Computed values

DFT (PBEsol) gives CoNi2Cu (space group C2/m, No. 12) a formation energy of 0.05 eV per atom.

revPBE predicts that MoNiSi (space group F-43m, No. 216) has a magnetic moment of 0.47 Bohr magnetons per atom.

PET-OMat-S (machine-learned potential) predicts that ScInAl2N4 (space group P2/m) (-1% biaxial strain in the (001) plane) has an E_strain of 3.236 meV per atom and a half-trace of the in-plane stress tensor (compression negative) of -5.173 GPa.

PET-OMAD-S (machine-learned potential) gives HfZr2TaN4 (space group P3m1) (-1.5% biaxial strain in the (0001) plane, other dimensions held) an E_strain of 10.22 meV per atom and a half-trace of the in-plane stress tensor (compression negative) of -9.894 GPa.